First-principles data

Compound & Case & Theory & Remark & IR intensity per cell from the dynamic dipole normal to the surface [km/mol] \\
\hline
α-cristobalite SiO2(101) with 4.9 single silanols per nm² & band of the Si-O stretch of OH bonded to Hf and Si (one mode per cell) at the reacting site after the step O-Hf(OMe)3* + H2O → O-Hf(OH)(OMe)2* + MeOH (earlier: Hf(OMe)4 monomer binds at O-H and loses OMe as MeOH), 1.6 nm² cell & rev-vdW-DF2 & not checked against measurements; the product may have lower forms & 56 \\